Calculated properties

With LDA on r2SCAN+rVV10 geometries, we obtain for a free-standing (101) film of 6 cation layers cut from anatase (I41/amd) TiO2 (2×1 cell, bare, doped with 1 Be for Ti and 1 O vacancy per 39 Å² cell, dopants in the second cation layer) (remark: the same calculation in r2SCAN+rVV10 missed its lab check) a Be segregation energy relative to the film center, negative when favorable of -0.204 eV per Be.